* amorphous In-Ga oxide (In:Ga = 1:2), Ga atom (bonded to 5 O; 3.29 Å from the defect) at interstitial H (charge +1; as a hydroxyl; nearest metals Ga at 2.5 Å, In at 2.6 Å, Ga at 2.6 Å, In at 2.7 Å and In at 2.9 Å): LAK on r²SCAN geometries (remark: such values missed their lab check; a learned potential made the glass) quadrupole coupling C_Q of ⁷¹Ga -13.7 MHz
* amorphous GaZnO_x (Ga/Zn = 1/5), Ga atom (bonded to 5 O; to 4 O without the defect; 3.93 Å from the defect) at interstitial H (charge +1; as a hydroxyl; nearest metals Zn at 2.3 Å, Zn at 2.4 Å, Zn at 2.4 Å, Ga at 2.6 Å and Zn at 3.1 Å): LAK on r²SCAN geometries (remark: such values missed their lab check; a learned potential made the glass; includes a lasting rearrangement of the glass) quadrupole coupling C_Q of ⁷¹Ga -21.4 MHz
* a-InGaZnO (In:Ga:Zn = 2:3:1), Ga atom (bonded to 4 O; 3.37 Å from the defect) at interstitial H (charge +1; as a hydroxyl; nearest metals Ga at 2.6 Å, Zn at 2.6 Å, In at 2.7 Å, In at 2.7 Å and In at 2.7 Å): r²SCAN (remark: such values missed their lab check; a learned potential made the glass; the structure isn't a minimum in HSE06; includes a lasting rearrangement of the glass) quadrupole coupling C_Q of ⁷¹Ga -8.2 MHz, field-gradient asymmetry η 0.88
* a-InGaZnO (In:Ga:Zn = 3:2:1), Ga atom (bonded to 5 O at 1.88 to 2.11 Å), quenched structure 3, no defects: LAK on r²SCAN geometries (remark: such values missed their lab check; a learned potential made the glass) quadrupole coupling C_Q of ⁷¹Ga 4.8 MHz
* amorphous InGaO_x (In/Ga = 2/1), Ga atom (bonded to 4 O; 2.97 Å from the defect) at an O vacancy holding two H (charge 0; as two H on metals; the missing O was bonded to 4 In; nearest metals In at 2.2 Å, In at 2.2 Å, In at 2.3 Å, In at 2.4 Å and Ga at 3.7 Å): r²SCAN (remark: such values missed their lab check; a learned potential made the glass) quadrupole coupling C_Q of ⁷¹Ga 14.0 MHz, field-gradient asymmetry η 0.41
* amorphous GaZnO_x (Ga/Zn = 2/1), Ga atom (bonded to 4 O; 3.71 Å from the defect) at an O vacancy holding one H (charge +1; as H on metal; the missing O was bonded to 2 Ga and 1 Zn; nearest metals Ga at 1.8 Å, Zn at 2.1 Å, Ga at 2.7 Å, Ga at 3.6 Å and Ga at 3.6 Å): HSE06 on r²SCAN geometries (remark: such values missed their lab check; a learned potential made the glass) quadrupole coupling C_Q of ⁷¹Ga -16.1 MHz
* amorphous InGaO_x (In/Ga = 3/1), Ga atom (bonded to 4 O; 3.90 Å from the defect) at an O vacancy with one H 3.6 Å away (charge -1; as H on metal; the missing O was bonded to 3 In and 1 Ga; the metals nearest to the vacant site are Ga at 1.3 Å, In at 1.7 Å, In at 2.6 Å, In at 2.6 Å and In at 3.7 Å): LAK on r²SCAN geometries (remark: such values missed their lab check; a learned potential made the glass; metals trap two of the electrons, and in HSE06 such forms are almost never as stable as charge +1) quadrupole coupling C_Q of ⁷¹Ga -14.5 MHz
* amorphous In-Ga-Zn oxide (In:Ga:Zn = 1:2:1), Ga atom (bonded to 4 O; 3.50 Å from the defect) at interstitial H (charge -1; as H on metal; nearest metals Ga at 1.6 Å, Ga at 2.7 Å, Ga at 2.9 Å, Zn at 3.2 Å and Zn at 3.4 Å): LAK on r²SCAN geometries (remark: such values missed their lab check; a learned potential made the glass; usually not the lowest form at this charge) quadrupole coupling C_Q of ⁷¹Ga 14.8 MHz
* amorphous GaZnO_x (Ga/Zn = 1/1), Ga atom (bonded to 4 O; 3.91 Å from the defect) at interstitial H (charge -1; as H on metal; nearest metals Zn at 1.6 Å, Zn at 1.8 Å, Ga at 3.1 Å, Ga at 3.1 Å and Zn at 3.3 Å): LAK on r²SCAN geometries (remark: such values missed their lab check; a learned potential made the glass; usually not the lowest form at this charge; the sign means little, as η is near 1) quadrupole coupling C_Q of ⁷¹Ga 13.8 MHz
* amorphous Ga-Zn oxide (Ga:Zn = 1:2), Ga atom (bonded to 4 O at 1.83 to 1.89 Å) (the higher in coupling of 2 such), defect-free, quenched sample 5: r²SCAN with semicore states (remark: such values missed their lab check; a learned potential made the glass) quadrupole coupling C_Q of ⁷¹Ga 15.4 MHz
* amorphous GaZnO_x (Ga/Zn = 5/1), Ga atom (bonded to 5 O at 1.84 to 2.34 Å), quenched structure 8, no defects: LAK on r²SCAN geometries (remark: such values missed their lab check; a learned potential made the glass; the sign means little, as η is near 1) quadrupole coupling C_Q of ⁷¹Ga 11.0 MHz
* melt-quenched amorphous InGaZnO4 (quench rate 3 K/ps), Ga atom (bonded to 4 O; 2.78 Å from the defect) at an O vacancy with one H 2.9 Å away (charge -1; as H on metal; the missing O was bonded to 3 In; the metals nearest to the vacant site are In at 1.9 Å, In at 1.9 Å, In at 2.0 Å, Zn at 2.9 Å and Ga at 3.5 Å): r²SCAN (remark: such values missed their lab check; a learned potential made the glass; metals trap two of the electrons, and in HSE06 such forms are almost never as stable as charge +1; includes a lasting rearrangement of the glass) quadrupole coupling C_Q of ⁷¹Ga 16.1 MHz, field-gradient asymmetry η 0.55
* a-InGaZnO (In:Ga:Zn = 1:4:1), Ga atom (bonded to 6 O; to 5 O without the defect; 2.51 Å from the defect) at interstitial H (charge -1; as a hydroxyl; nearest metals Zn at 2.4 Å, Ga at 2.4 Å, Ga at 2.4 Å, Ga at 2.5 Å and Ga at 2.7 Å): r²SCAN (remark: such values missed their lab check; a learned potential made the glass; metals trap two of the electrons, and in HSE06 such forms are almost never as stable as charge +1; includes a lasting rearrangement of the glass) quadrupole coupling C_Q of ⁷¹Ga -17.7 MHz, field-gradient asymmetry η 0.73
* a-InGaZnO (In:Ga:Zn = 1:1:2), Ga atom (bonded to 4 O; 2.80 Å from the defect) at interstitial H (charge +1; as a hydroxyl; nearest metals Zn at 2.4 Å, Zn at 2.6 Å, Ga at 2.6 Å, In at 2.8 Å and Ga at 2.8 Å): HSE06 on r²SCAN geometries (remark: such values missed their lab check; a learned potential made the glass) quadrupole coupling C_Q of ⁷¹Ga 9.7 MHz
* amorphous In-Ga-Zn oxide (In:Ga:Zn = 1:3:6), Ga atom (bonded to 4 O at 1.83 to 1.93 Å), defect-free, quenched sample 5: r²SCAN with semicore states (remark: such values missed their lab check; a learned potential made the glass; the sign means little, as η is near 1) quadrupole coupling C_Q of ⁷¹Ga 11.0 MHz
* amorphous In-Ga oxide (In:Ga = 1:5), Ga atom (bonded to 3 O and 1 H; to 4 O without the defect; 1.75 Å from the defect) at an O vacancy holding one H (charge +1; as H on metal; the missing O was bonded to 3 Ga; nearest metals Ga at 1.9 Å, Ga at 2.2 Å, Ga at 2.5 Å, Ga at 3.4 Å and Ga at 3.4 Å): HSE06 on r²SCAN geometries (remark: such values missed their lab check; a learned potential made the glass; includes a lasting rearrangement of the glass) quadrupole coupling C_Q of ⁷¹Ga 25.5 MHz
* Ga2O3 in the amorphous phase, Ga atom (bonded to 4 O; 3.33 Å from the defect) at an O vacancy holding two H (charge 0; as two H on metals; the missing O was bonded to 3 Ga; nearest metals Ga at 1.8 Å, Ga at 1.9 Å, Ga at 2.0 Å, Ga at 2.8 Å and Ga at 3.2 Å): LAK on r²SCAN geometries (remark: such values missed their lab check; a learned potential made the glass) quadrupole coupling C_Q of ⁷¹Ga -14.7 MHz
* amorphous InGaO_x (In/Ga = 1/1), Ga atom (bonded to 5 O; 2.59 Å from the defect) at interstitial H (charge -1; as a hydroxyl; nearest metals Ga at 2.6 Å, In at 2.7 Å, In at 2.9 Å, In at 2.9 Å and Ga at 2.9 Å): LAK on r²SCAN geometries (remark: such values missed their lab check; a learned potential made the glass; metals trap two of the electrons, and in HSE06 such forms are almost never as stable as charge +1) quadrupole coupling C_Q of ⁷¹Ga -9.8 MHz
* a-InGaZnO (In:Ga:Zn = 4:1:1), Ga atom (bonded to 4 O; 3.77 Å from the defect) at interstitial H (charge -1; as H on metal; nearest metals In at 1.8 Å, In at 2.1 Å, Zn at 3.0 Å, In at 3.1 Å and In at 3.4 Å): LAK on r²SCAN geometries (remark: such values missed their lab check; a learned potential made the glass; usually not the lowest form at this charge) quadrupole coupling C_Q of ⁷¹Ga 6.6 MHz